Relaxed structures from a DFT study of CH3CH2I adsorbed on Rh(111) precovered with 1.9 acac per nm²

They can include metastable forms and reference structures, such as a clean host or a free molecule. Learned potentials proposed many of the starting structures, and made any amorphous part.

A slab (C17H26IO6Rh100), relaxed in rev-vdW-DF2 with the first 50 atoms held:
150
Lattice="13.4753 0 0 -6.7377 11.67 0 0 0 25" pbc="T T F"
Rh 0 1.556 6
Rh 2.695 1.556 6
Rh 5.39 1.556 6
Rh 8.085 1.556 6
Rh 10.78 1.556 6
Rh -1.347 3.89 6
Rh 1.348 3.89 6
Rh 4.043 3.89 6
Rh 6.738 3.89 6
Rh 9.433 3.89 6
Rh -2.695 6.224 6
Rh 0 6.224 6
Rh 2.695 6.224 6
Rh 5.39 6.224 6
Rh 8.085 6.224 6
Rh -4.043 8.558 6
Rh -1.347 8.558 6
Rh 1.348 8.558 6
Rh 4.043 8.558 6
Rh 6.738 8.558 6
Rh -5.39 10.892 6
Rh -2.695 10.892 6
Rh 0 10.892 6
Rh 2.695 10.892 6
Rh 5.39 10.892 6
Rh 1.348 0.778 8.2
Rh 4.043 0.778 8.2
Rh 6.738 0.778 8.2
Rh 9.433 0.778 8.2
Rh 12.128 0.778 8.2
Rh 0 3.112 8.2
Rh 2.695 3.112 8.2
Rh 5.39 3.112 8.2
Rh 8.085 3.112 8.2
Rh 10.78 3.112 8.2
Rh -1.347 5.446 8.2
Rh 1.348 5.446 8.2
Rh 4.043 5.446 8.2
Rh 6.738 5.446 8.2
Rh 9.433 5.446 8.2
Rh -2.695 7.78 8.2
Rh 0 7.78 8.2
Rh 2.695 7.78 8.2
Rh 5.39 7.78 8.2
Rh 8.085 7.78 8.2
Rh -4.043 10.114 8.2
Rh -1.347 10.114 8.2
Rh 1.348 10.114 8.2
Rh 4.043 10.114 8.2
Rh 6.738 10.114 8.2
Rh 10.775 0.001 10.345
Rh 4.043 2.33 10.34
Rh 2.692 4.665 10.35
Rh 5.392 4.677 10.346
Rh 1.336 7 10.348
Rh 8.084 9.329 10.348
Rh 0.001 0.017 10.378
Rh 8.056 0.014 10.44
Rh -1.337 2.336 10.371
Rh 1.359 2.306 10.403
Rh 6.726 2.334 10.398
Rh 9.426 2.337 10.351
Rh 0 4.659 10.355
Rh 8.089 4.668 10.357
Rh 10.786 4.651 10.424
Rh -1.361 6.98 10.449
Rh 4.015 6.987 10.404
Rh 6.745 6.994 10.366
Rh 9.433 6.986 10.378
Rh -2.676 9.316 10.366
Rh -0.005 9.339 10.376
Rh 2.701 9.333 10.367
Rh 5.385 9.33 10.356
Rh -4.037 11.662 10.352
Rh -1.346 11.663 10.359
Rh 10.793 1.509 12.505
Rh 5.376 1.615 12.524
Rh 9.479 3.83 12.527
Rh 1.382 3.889 12.533
Rh 4.06 3.926 12.496
Rh 5.371 6.227 12.511
Rh 0.018 6.287 12.548
Rh -4.067 8.59 12.509
Rh 1.365 8.598 12.494
Rh 6.747 8.575 12.518
Rh -5.4 10.875 12.507
Rh 2.706 10.9 12.526
Rh 5.391 10.895 12.509
Rh 0.036 1.537 12.597
Rh 2.737 1.563 12.577
Rh 8.103 1.571 12.591
Rh 6.717 3.926 12.588
Rh -2.71 6.176 12.597
Rh 2.667 6.23 12.611
Rh -1.385 8.561 12.588
Rh 4.045 8.59 12.597
Rh -2.727 10.879 12.564
Rh -1.3 3.865 12.691
Rh 8.059 6.25 12.669
Rh -0.02 10.897 12.718
O 4.215 1.279 14.261
O 8.576 3.107 14.315
O 1.24 5.918 14.27
C 1.048 4.556 14.489
O 10.162 5.681 14.53
C -2.354 11.59 14.504
O -0.155 1.834 14.621
C 7.511 3.926 14.568
C -0.403 4.236 14.646
O -1.22 8.845 14.614
C 7.725 5.389 14.654
C 8.94 6.175 14.715
C -0.906 11.234 14.662
C -0.895 2.904 14.845
C -0.447 9.887 14.838
H -3.851 8.185 15.028
H 6.45 0.338 15.138
H -1.014 5.044 15.073
H 6.866 5.893 15.11
I 4.461 8.149 15.145
H 3.061 4.218 15.194
H 6.8 10.385 15.196
H 10.762 1.823 15.264
H 6.216 2.36 15.321
H 1.305 8.708 15.259
H 4.302 10.815 15.331
H -4.355 11.304 15.268
H 1.924 2.881 15.541
C 2.027 3.973 15.485
C 8.902 7.481 15.475
H 7.902 7.933 15.485
C 6.539 3.371 15.589
C 0.799 9.608 15.641
H 1.493 10.46 15.634
C -3.316 11.088 15.559
C 11.339 2.674 15.664
H 10.695 3.561 15.691
H 5.642 4.003 15.664
H -3.191 10.011 15.719
C 4.825 10.167 16.048
C 6.295 10.467 16.174
H 1.831 4.41 16.483
H 9.232 7.293 16.514
H 6.421 11.514 16.501
H -3.104 11.616 16.508
H 7.036 3.341 16.577
H 11.655 2.415 16.691
H 0.496 9.395 16.683
H 6.796 9.806 16.895
H 4.283 10.113 17

A slab (C17H26IO6Rh100), relaxed in rev-vdW-DF2 with the first 50 atoms held:
150
Lattice="13.4753 0 0 -6.7377 11.67 0 0 0 25" pbc="T T F"
Rh 0 1.556 6
Rh 2.695 1.556 6
Rh 5.39 1.556 6
Rh 8.085 1.556 6
Rh 10.78 1.556 6
Rh -1.347 3.89 6
Rh 1.348 3.89 6
Rh 4.043 3.89 6
Rh 6.738 3.89 6
Rh 9.433 3.89 6
Rh -2.695 6.224 6
Rh 0 6.224 6
Rh 2.695 6.224 6
Rh 5.39 6.224 6
Rh 8.085 6.224 6
Rh -4.043 8.558 6
Rh -1.347 8.558 6
Rh 1.348 8.558 6
Rh 4.043 8.558 6
Rh 6.738 8.558 6
Rh -5.39 10.892 6
Rh -2.695 10.892 6
Rh 0 10.892 6
Rh 2.695 10.892 6
Rh 5.39 10.892 6
Rh 1.348 0.778 8.2
Rh 4.043 0.778 8.2
Rh 6.738 0.778 8.2
Rh 9.433 0.778 8.2
Rh 12.128 0.778 8.2
Rh 0 3.112 8.2
Rh 2.695 3.112 8.2
Rh 5.39 3.112 8.2
Rh 8.085 3.112 8.2
Rh 10.78 3.112 8.2
Rh -1.347 5.446 8.2
Rh 1.348 5.446 8.2
Rh 4.043 5.446 8.2
Rh 6.738 5.446 8.2
Rh 9.433 5.446 8.2
Rh -2.695 7.78 8.2
Rh 0 7.78 8.2
Rh 2.695 7.78 8.2
Rh 5.39 7.78 8.2
Rh 8.085 7.78 8.2
Rh -4.043 10.114 8.2
Rh -1.347 10.114 8.2
Rh 1.348 10.114 8.2
Rh 4.043 10.114 8.2
Rh 6.738 10.114 8.2
Rh 5.386 4.657 10.331
Rh -1.352 7.005 10.341
Rh 9.43 7.004 10.348
Rh 5.38 0.01 10.404
Rh 8.087 0.024 10.371
Rh 10.789 0.009 10.371
Rh 1.327 2.324 10.395
Rh 4.046 2.334 10.386
Rh 6.735 2.332 10.368
Rh 9.426 2.343 10.369
Rh 12.124 2.328 10.358
Rh 2.664 4.647 10.393
Rh -2.691 4.658 10.366
Rh -0.02 4.654 10.37
Rh 8.088 4.698 10.392
Rh 1.343 6.997 10.351
Rh 4.047 7 10.379
Rh 6.721 6.994 10.373
Rh 0.013 9.343 10.371
Rh 2.7 9.343 10.361
Rh 5.398 9.35 10.45
Rh 8.086 9.327 10.36
Rh -2.692 9.359 10.365
Rh -6.717 11.657 10.376
Rh -4.041 11.665 10.369
Rh 0.049 1.504 12.519
Rh 2.717 1.552 12.506
Rh 4.02 3.891 12.541
Rh 6.761 3.878 12.546
Rh 9.425 3.921 12.505
Rh -2.685 6.217 12.507
Rh -0.019 6.241 12.507
Rh 2.646 6.198 12.486
Rh -4.009 8.533 12.549
Rh -1.352 8.535 12.508
Rh -0.002 10.879 12.505
Rh 2.682 10.903 12.52
Rh 8.092 1.552 12.579
Rh 10.76 1.559 12.607
Rh 1.315 3.858 12.606
Rh 5.359 6.143 12.584
Rh 8.084 6.246 12.59
Rh 1.306 8.547 12.588
Rh 6.676 8.488 12.558
Rh 4.034 8.562 12.588
Rh -2.683 10.87 12.586
Rh 5.415 10.903 12.579
Rh 5.41 1.563 12.717
Rh -1.381 3.904 12.68
Rh -5.361 10.84 12.69
O 12.69 0.792 14.3
O 4.884 4.734 14.29
O 7.608 7.647 14.274
C 5.993 3.917 14.499
C -4.794 8.507 14.494
O 7.822 1.599 14.624
C 11.6 1.568 14.579
O 0.715 3.439 14.554
C -5.26 9.919 14.649
O -3.061 10.88 14.603
C 5.587 2.483 14.675
C -1.717 3.038 14.66
C -0.53 3.875 14.727
C -4.353 11.012 14.835
C 6.556 1.453 14.922
I 2.659 8.804 14.861
H 0.01 5.945 15.045
H 10.876 3.504 15.114
H 7.216 10.033 15.093
H 2.387 1.473 15.205
H 4.611 2.346 15.161
H 2.908 6.108 15.159
H 7.178 5.54 15.312
H -3.543 6.931 15.258
H -0.014 11.041 15.423
H 3.791 11.562 15.391
H 7.898 3.91 15.516
C 6.962 4.484 15.52
C -0.639 5.174 15.501
H -1.667 5.556 15.54
C -3.817 7.965 15.516
C 10.71 0.948 15.632
H -2.911 8.584 15.557
C 2 0.543 15.657
H 9.743 1.459 15.706
C 6.245 0.284 15.813
H 0.914 0.642 15.765
H 5.17 0.108 15.913
H 5.144 7.044 15.903
C 2.989 6.854 15.963
H 6.509 4.405 16.527
H -0.278 4.996 16.53
H -4.298 7.961 16.514
H 11.23 0.999 16.607
H 2.127 6.805 16.64
C 4.335 6.902 16.634
H 2.468 0.433 16.652
H 6.688 0.499 16.802
H 4.515 5.938 17.141
H 4.391 7.698 17.392

A slab (C17H26IO6Rh100), relaxed in rev-vdW-DF2 with the first 50 atoms held:
150
Lattice="13.4753 0 0 -6.7377 11.67 0 0 0 25" pbc="T T F"
Rh 0 1.556 6
Rh 2.695 1.556 6
Rh 5.39 1.556 6
Rh 8.085 1.556 6
Rh 10.78 1.556 6
Rh -1.347 3.89 6
Rh 1.348 3.89 6
Rh 4.043 3.89 6
Rh 6.738 3.89 6
Rh 9.433 3.89 6
Rh -2.695 6.224 6
Rh 0 6.224 6
Rh 2.695 6.224 6
Rh 5.39 6.224 6
Rh 8.085 6.224 6
Rh -4.043 8.558 6
Rh -1.347 8.558 6
Rh 1.348 8.558 6
Rh 4.043 8.558 6
Rh 6.738 8.558 6
Rh -5.39 10.892 6
Rh -2.695 10.892 6
Rh 0 10.892 6
Rh 2.695 10.892 6
Rh 5.39 10.892 6
Rh 1.348 0.778 8.2
Rh 4.043 0.778 8.2
Rh 6.738 0.778 8.2
Rh 9.433 0.778 8.2
Rh 12.128 0.778 8.2
Rh 0 3.112 8.2
Rh 2.695 3.112 8.2
Rh 5.39 3.112 8.2
Rh 8.085 3.112 8.2
Rh 10.78 3.112 8.2
Rh -1.347 5.446 8.2
Rh 1.348 5.446 8.2
Rh 4.043 5.446 8.2
Rh 6.738 5.446 8.2
Rh 9.433 5.446 8.2
Rh -2.695 7.78 8.2
Rh 0 7.78 8.2
Rh 2.695 7.78 8.2
Rh 5.39 7.78 8.2
Rh 8.085 7.78 8.2
Rh -4.043 10.114 8.2
Rh -1.347 10.114 8.2
Rh 1.348 10.114 8.2
Rh 4.043 10.114 8.2
Rh 6.738 10.114 8.2
Rh 1.362 2.334 10.347
Rh 8.086 4.662 10.342
Rh -1.342 7.004 10.346
Rh 5.394 9.333 10.341
Rh -6.735 11.665 10.347
Rh 8.083 0.001 10.359
Rh 10.78 0.019 10.362
Rh -1.32 2.317 10.402
Rh 4.054 2.313 10.445
Rh 6.737 2.316 10.375
Rh 9.426 2.324 10.371
Rh 5.372 4.646 10.366
Rh -2.684 4.659 10.355
Rh 0 4.668 10.365
Rh 2.702 4.671 10.373
Rh -4.043 7.017 10.379
Rh 1.376 7.016 10.439
Rh 4.043 6.996 10.359
Rh 6.731 6.994 10.352
Rh -2.705 9.336 10.371
Rh 0.009 9.338 10.355
Rh 2.71 9.339 10.399
Rh 8.074 9.308 10.401
Rh -1.353 11.65 10.417
Rh -4.04 11.66 10.353
Rh 2.678 1.611 12.545
Rh 10.793 1.569 12.545
Rh 1.332 3.93 12.494
Rh 6.76 3.919 12.503
Rh 9.413 3.913 12.507
Rh -2.699 6.223 12.514
Rh -0.014 6.232 12.53
Rh 8.092 6.203 12.509
Rh -1.37 8.509 12.501
Rh 4.053 8.619 12.529
Rh -0.06 10.831 12.533
Rh -5.429 10.886 12.533
Rh 5.372 10.922 12.496
Rh 5.393 1.507 12.587
Rh 0.039 1.552 12.62
Rh -1.339 3.93 12.578
Rh 4.075 3.892 12.586
Rh 5.418 6.21 12.558
Rh -4.086 8.534 12.597
Rh 1.329 8.572 12.591
Rh 6.694 8.56 12.581
Rh 2.712 10.926 12.583
Rh 8.103 1.58 12.682
Rh 2.713 6.231 12.721
Rh -2.748 10.859 12.682
O 1.471 1.234 14.278
O 5.226 8.276 14.262
O 0.866 10.071 14.303
O 5.982 0.926 14.501
C 5.057 6.915 14.501
C -5.082 11.539 14.49
O 3.905 4.171 14.613
O -3.891 8.812 14.626
C 1.921 10.904 14.56
C -3.632 11.212 14.646
C 8.417 0.693 14.659
C 7.187 1.45 14.718
C 3.608 6.564 14.662
C 3.139 5.22 14.837
C -3.15 9.878 14.855
I -1.64 2.935 14.99
H 3.72 0.347 15.074
H 9.261 1.204 15.134
H 6.415 3.418 15.085
H 2.994 7.34 15.136
H -1.708 6.162 15.177
H 6.379 11.192 15.193
H 1.376 4.057 15.258
H 9.761 4.636 15.288
H 7.065 6.616 15.252
H -1.33 8.796 15.266
H 3.238 9.356 15.316
C 7.163 2.732 15.515
C 6.024 6.404 15.548
H 7.523 9.866 15.548
C -6.061 10.956 15.487
H 8.141 3.225 15.551
C 1.891 4.952 15.64
H 1.203 5.808 15.632
C 2.896 10.361 15.585
H 5.896 5.327 15.702
C -1.906 9.645 15.669
H -1.265 10.533 15.698
H 3.782 11.007 15.667
C 10.599 4.536 15.992
C -2.087 5.806 16.152
H 6.836 2.498 16.545
H -2.753 6.597 16.539
H 5.822 6.928 16.501
H -5.869 11.399 16.483
H 2.395 10.319 16.57
H 2.192 4.737 16.682
H -2.22 9.381 16.695
H -1.24 5.691 16.844
H 10.286 4.061 16.93

A slab (C17H26IO6Rh100), relaxed in rev-vdW-DF2 with the first 50 atoms held:
150
Lattice="13.4753 0 0 -6.7377 11.67 0 0 0 25" pbc="T T F"
Rh 0 1.556 6
Rh 2.695 1.556 6
Rh 5.39 1.556 6
Rh 8.085 1.556 6
Rh 10.78 1.556 6
Rh -1.347 3.89 6
Rh 1.348 3.89 6
Rh 4.043 3.89 6
Rh 6.738 3.89 6
Rh 9.433 3.89 6
Rh -2.695 6.224 6
Rh 0 6.224 6
Rh 2.695 6.224 6
Rh 5.39 6.224 6
Rh 8.085 6.224 6
Rh -4.043 8.558 6
Rh -1.347 8.558 6
Rh 1.348 8.558 6
Rh 4.043 8.558 6
Rh 6.738 8.558 6
Rh -5.39 10.892 6
Rh -2.695 10.892 6
Rh 0 10.892 6
Rh 2.695 10.892 6
Rh 5.39 10.892 6
Rh 1.348 0.778 8.2
Rh 4.043 0.778 8.2
Rh 6.738 0.778 8.2
Rh 9.433 0.778 8.2
Rh 12.128 0.778 8.2
Rh 0 3.112 8.2
Rh 2.695 3.112 8.2
Rh 5.39 3.112 8.2
Rh 8.085 3.112 8.2
Rh 10.78 3.112 8.2
Rh -1.347 5.446 8.2
Rh 1.348 5.446 8.2
Rh 4.043 5.446 8.2
Rh 6.738 5.446 8.2
Rh 9.433 5.446 8.2
Rh -2.695 7.78 8.2
Rh 0 7.78 8.2
Rh 2.695 7.78 8.2
Rh 5.39 7.78 8.2
Rh 8.085 7.78 8.2
Rh -4.043 10.114 8.2
Rh -1.347 10.114 8.2
Rh 1.348 10.114 8.2
Rh 4.043 10.114 8.2
Rh 6.738 10.114 8.2
Rh -0.005 4.662 10.338
Rh 2.693 4.67 10.342
Rh -2.69 9.338 10.343
Rh 2.688 9.341 10.336
Rh 2.698 0.017 10.368
Rh 8.084 -0.001 10.367
Rh -1.332 2.316 10.38
Rh 1.341 2.322 10.362
Rh 4.033 2.328 10.374
Rh 6.758 2.33 10.371
Rh 9.431 2.331 10.407
Rh 10.766 4.649 10.358
Rh 5.404 4.678 10.353
Rh 8.095 4.676 10.38
Rh -1.346 7 10.351
Rh 1.359 7.004 10.382
Rh 4.053 7.012 10.38
Rh 9.432 6.994 10.359
Rh -5.375 9.321 10.391
Rh -0.014 9.324 10.43
Rh 5.388 9.321 10.381
Rh -6.732 11.664 10.353
Rh -1.332 11.661 10.364
Rh 4.064 11.661 10.379
Rh 6.755 7.01 10.48
Rh 10.791 1.547 12.51
Rh 5.375 1.572 12.496
Rh -1.331 3.895 12.506
Rh 1.332 3.903 12.492
Rh 4.045 3.87 12.484
Rh 6.714 3.895 12.509
Rh -2.661 6.205 12.536
Rh -0.001 6.201 12.508
Rh 1.32 8.534 12.549
Rh -4.026 8.607 12.536
Rh -5.369 10.909 12.546
Rh -2.693 10.92 12.501
Rh 5.348 10.865 12.542
Rh 2.689 1.567 12.606
Rh 8.063 1.568 12.615
Rh 9.464 3.885 12.574
Rh 2.659 6.189 12.564
Rh 5.397 6.218 12.603
Rh -1.382 8.566 12.594
Rh 3.967 8.598 12.582
Rh 6.728 8.588 12.605
Rh 2.676 10.935 12.556
Rh -0.008 1.558 12.712
Rh 8.111 6.216 12.73
Rh -0.007 10.912 12.7
O -2.835 8.245 14.271
O 2.453 8.903 14.309
O 6.303 9.999 14.278
C -2.979 6.879 14.486
C 2.263 10.264 14.514
C -6.126 10.891 14.503
C 0.092 0.615 14.645
O 7.742 1.31 14.637
O 2.244 1.723 14.628
O 9.448 4.121 14.619
C 9.057 6.493 14.672
C 0.805 10.571 14.662
C 7.018 0.225 14.836
C 0.93 1.768 14.808
C 8.679 5.132 14.918
I 3.979 6.262 14.894
H 12.565 0.684 15.09
H 0.219 9.755 15.108
H 5.134 1.239 15.172
H 0.791 3.896 15.186
H -0.954 6.639 15.198
H 8.438 7.253 15.17
H 3.201 3.693 15.264
H -4.729 9.44 15.31
H 4.234 10.523 15.358
H 4.965 3.84 15.542
H 7.049 3.868 15.476
H -2.032 5.248 15.547
C -1.975 6.343 15.487
H 9.876 0.271 15.556
C 5.736 0.425 15.611
C 0.42 2.946 15.607
H -0.679 2.977 15.627
C -5.139 10.428 15.552
C 3.201 10.844 15.552
H -4.309 11.143 15.628
H -1.611 11.181 15.641
C 3.98 4.229 15.819
C 7.518 4.805 15.815
H 6.788 5.623 15.865
H -2.194 6.771 16.484
H -5.656 10.374 16.529
H 5.999 0.718 16.643
H 0.795 2.857 16.643
H 2.9 10.47 16.55
H 7.919 4.62 16.828
C 3.739 4.317 17.306
H 2.765 4.772 17.539
H 3.736 3.294 17.721
H 4.525 4.885 17.824
